First-principles data

Compound; System; Method; Remark; Result
neutral Be atom interacting with a neutral Rh atom in vacuum; positive sign corresponds to δ+ on Rh, lowest electronic state obtained; scalar-relativistic r²SCAN; -; "electric dipole moment at an internuclear distance of 1.5 Å 1.14 D; electric dipole moment at an internuclear distance of 1.6 Å 1.11 D"
MnP-type RhSi(010) with a flat, clean surface; primitive surface cell; PBEsol + Boltzmann transport; the same calculation in r2SCAN missed its lab check on pure metals; "diffusivity of surface scattering, 1 - p (0 if perfectly specular) 0.713; surface-scattering contribution to the resistivity–thickness product per surface, thick-film limit, averaged over current directions 136.61 μΩ cm nm; thickness-normalised excess resistivity Δρ·d for one surface of a thick film, current in the [100] direction 225.55 μΩ cm nm; thickness-normalised excess resistivity Δρ·d for one surface of a thick film, current in the [001] direction 47.72 μΩ cm nm; non-specularity 1 − p of electron scattering, unrelaxed geometry (0 if specular) 0.803; excess resistivity × film thickness per surface, thick-film limit, assuming completely diffuse surface scattering 191.62 μΩ cm nm"
ferroelectric orthorhombic zirconium oxide; titanium in an interstitial position; G0W0 from r²SCAN + r²SCAN relaxation energies; "a lower state may be missing; less sure for a partly filled d or f shell; a charge may not be stable; the host's gap may be too narrow; not converged with the cell's size; not checked against measurements"; (+/0) charge transition level above the VBM 4.20 eV
interstitial oxygen in amorphous indium gallium zinc oxide (In:Ga:Zn = 2:1:2); at a site where it rests at charge 0 as a peroxide ion, with O bonded to Ga at 1.98 Å, In at 2.24 Å, and O bonded to Zn at 1.95 Å, Zn at 1.99 Å, Fermi level at the conduction band minimum, against ½O2; HSE06 (relaxed in HSE06); "a learned potential made the glass; not checked against measurements, and a related check on crystals missed; one site in one model"; "E^f (q = 0) 0.83 eV; E^f (q = -2) -0.91 eV"
bixbyite indium sesquioxide; aluminum replacing indium paired with nitrogen replacing oxygen, global-minimum configuration found for each charge state; r²SCAN; "the supercell may bias an open shell's anisotropy; not checked against measurements"; "P_min (q = 0), lowest principal value of the elastic dipole tensor P_ij (P > 0 for expansion) -11.7 eV; middle principal value of the elastic dipole tensor P_ij at q = 0 (positive = expands the crystal) -10.1 eV; maximum eigenvalue of the elastic dipole tensor P_ij for q = 0 (positive = expansive) -8.7 eV"
third transition state in the aqueous cleavage of the Ge-O bond of Ge(OH)3-OGeH3 (a cluster model of GeO2) by H2O2 (keeping its O-O bond); "3 further explicit waters, etchant at 1 mol/L, associative path; at this point: H transfer"; B3LYP-D4/C-PCM; -; "internuclear distance of the scissile Ge–O bond to the leaving group 1.881 Å; magnitude of the imaginary frequency ν‡ 182 1/cm"
gaseous SnMe2I; name: iododimethyltin; ωB97M-V without VV10//ωB97X-D3(BJ); not checked against measurements; static isotropic electronic polarizability α_iso 16.2 Å3
gaseous CoCl2(PH3); name: dichloro(phosphine)cobalt; binary-encounter-Bethe (BEB) theory on Hartree-Fock orbitals with an ωB97M-V threshold; "not checked against measurements; Hartree-Fock's electronic state may differ from DFT's"; "total EI cross section (70 eV) 13.3 Å²; total EI cross section (100 eV) 12.9 Å²; total EI cross section (200 eV) 10.3 Å²; total EI cross section (500 eV) 6.18 Å²; total EI cross section (1000 eV) 3.80 Å²"
FeSi-type ruthenium monosilicide; bromine replacing silicon; DD-RSH-CAM; "an unsure finite-size correction; spin-orbit coupling matters here, and is left out; a less sure level; a level near a band edge may be too shallow; this method missed its lab check"; "(+/0) charge transition level above the VBM 0.26 eV; (+/0) charge transition level below the CBM 0.21 eV"
amorphous Ta2O5 with 4.7 OH per nm²; "reaction MoCl5 → MoCl4* + Cl* at a full inhibitor layer of aniline (bound by aniline + OH* → C6H6N* + H2O; 3.9 per nm²), less one molecule per cell,, 1.27 nm² cell, gas at 10 Pa"; transition-state theory on HSE06-D3(BJ)//r²SCAN+rVV10; "not checked against measurements; a product has no bond to the surface, and might desorb; an unconfirmed saddle; one patch of a glass that a learned potential made; the adsorbed precursor is ionized, so this holds only at about one per cell; the product can fall back, so it assumes a further step that takes 1 s; the slab has a lower form; with estimated vibrations"; "log10 of the net turnover frequency in s⁻¹ at 250 °C, neglecting competing reactions -4.3; log10 of the net turnover frequency in s⁻¹ at 400 °C, neglecting competing reactions -6.2; log10 of the net turnover frequency in s⁻¹ at 550 °C, neglecting competing reactions -7.5"
Si_3≡Si• defect near the interface of the HfO₂/SiO₂/Si(001) stack; 0.6 Å into the Si from interface 4, the lower (001) face of Si against SiO2, total charge 0, reaction: Si• + H2 → Si-H + H; HISS; "one path at one site in one model; the released atom ends up bonded, not free; an end point may not be fully relaxed; the path dips below its end; the same calculation in HSE06 missed its lab check"; reaction energy, ΔE 0.40 eV
gas-phase dissociative electron attachment e⁻ + CoCp(C2H4)2 → Co(C2H4)2⁻ + Cp; -; r²SCAN-D4//ωB97X-D3(BJ); "not checked against measurements; the double hybrid and the other functionals disagree"; thermodynamic energy threshold E_thr at 0 K 2.60 eV
hydroxylated (1̄11) surface of monoclinic HfO₂ with 2.3 terminal and 2.3 bridging OH groups per nm²; "surface Hf atom (bonded to 6 O, and to N of the adsorbate; 1.8 Å below the adsorbate-free surface's top heavy atom) beside intact adsorbed BuNH2, areal coverage of 0.76 per square nanometer"; r²SCAN ΔSCF on r²SCAN+rVV10 geometries; "its lab check passed, but had no case like this; its calibration, in a metal, may not carry over; less sure for a transition metal in a compound"; binding energy E_b of the hafnium 4f7/2 level with respect to the vacuum level of the surface without adsorbates (calibrated to one measured line) 21.40 eV
α-cristobalite SiO₂(101) surface with 4.9 single silanol groups per nm²; "C atom (in C12H31AlN3; bonded to 2 H, N and C; C-N 1.45 Å, C-C 1.53 Å; one of 4 alike) of reacted Al(NEt2)3 (turned into C12H31AlN3 (with H from the slab, on O)), areal coverage of 0.61 per square nanometer"; r²SCAN on r²SCAN+rVV10 geometries; other products may be lower; "Bader effective charge of carbon in the ground state 0.41 e; net Bader charge of the core-ionized carbon atom, core-hole charge included -0.72 e; Bader electrons gained by the adsorbate upon core-hole creation (overestimates the charge transfer) 0.07; full span of initial-state C 1s XPS shifts within the set of like atoms (highest − lowest) 0.46 eV"
4H-carborundum; vacant carbon site paired with a vacant carbon site, 4H polytype, charge +1, spin 1/2, on the hexagonal site of C and the quasi-cubic site of C, about Cs symmetry, nucleus: C with 4 Si at 1.87 to 2.03 Å, 3.43 Å from the atom with the most spin, mean of 2 alike; HSE06; -; "¹³C Fermi contact term a 33.7 MHz; dipolar ¹³C hyperfine coupling constant T (A∥ = a_iso + 2T) 4.51 MHz; site spin magnetisation (Voronoi-cell integration) 0.046 electrons; integrated s spin density inside the atomic PAW sphere 0.005 electrons; p-orbital spin population in the atom's PAW sphere 0.025 electrons"
bilayer of H-WSTe (Te-W-S from the bottom) on WSe2 in AbA BcB stacking; stacking sequence read from the bottom up, capital letters denote anions, lattice-matched by strain; HSE06 on r²SCAN+rVV10 geometries; not checked against measurements; "energy of the valence band top at the Gamma point measured from the vacuum level above -6.170 eV; contribution of layer 1 from the bottom to the valence band maximum 2 %; contribution of layer 2 from the bottom to the valence band maximum 98 %; conduction band edge at K with respect to the vacuum level above the slab -5.061 eV; layer 1 character of the conduction-band minimum (bottom layer = 1) 100 %; layer 2 character of the conduction-band minimum (bottom layer = 1) 0.00 %"